Computed values

Hf3NbC4 in Pm-3m by DFT-PBE (remark: doubtful: it includes the strain energy of another functional's geometry) => mixing energy relative to HfC and NbC in the Fm3̄m structure -8.536 meV atom⁻¹
C₄HfNb₃ in Pm3̄m by DFT-PBE (remark: doubtful: it includes the strain energy of another functional's geometry) => mixing energy relative to HfC and NbC in the Fm3̄m structure 3.419 meV atom⁻¹